At the DD-r²SCAN level, the B-H pair (B(Al)–H(i)) in aluminium nitride (AlN) (total magnetic moment 0 μB for q = +1 and 1 μB for q = 0) (remark: one charge is never the lowest (negative U); such barriers missed their lab check, and real ones can be far lower) shows a classical thermal barrier for electron capture from the 1D configuration-coordinate model, starting charge state +1 of 0.58 eV, a ΔEb for e⁻ capture (Marcus), initial charge state +1 of 0.10 eV and a height of the crossing point above the initial-state minimum in the configuration coordinate diagram, hole capture at q = 0 of 2.39 eV.